Calculated properties

## amorphous InGaZnO4 quenched at 3 K/ps, In atom (neighbours O at 2.05, 2.15 and 2.33 Å; nearest metal Ga at 3.20 Å; 1.7 Å from the defect) with the most spin in its sphere at an O vacancy (charge +1; the missing O was bonded to 1 In, 1 Ga and 2 Zn; nearest metals In at 1.7 Å, Ga at 2.0 Å, Zn at 2.3 Å, Zn at 2.6 Å and Ga at 3.5 Å)
LAK on r2SCAN geometries results
remark: not checked against measurements; a learned potential made the glass; the isotropic part lacks core polarization; this form is never the stable one in HSE06
a_iso(¹¹⁵In): 6641 MHz
smallest-magnitude principal value of the ¹¹⁵In hyperfine tensor: 6529 MHz
principal ¹¹⁵In hyperfine coupling constant of intermediate magnitude: 6530 MHz
¹¹⁵In hyperfine coupling tensor principal component (largest in magnitude): 6865 MHz